| Compound | Space group | Case | Method | Substitution energy E_sub [eV] |
|---|---|---|---|---|
| TaSiTe | #129 | Br dopant on a Te site (Br_Te), 1/8 substitution | r²SCAN+rVV10 | 0.13 |
| ScIn2AlN4 | Amm2 | Ti substituting for Sc, 1 in 4 | DFT-r2SCAN | 0.82 |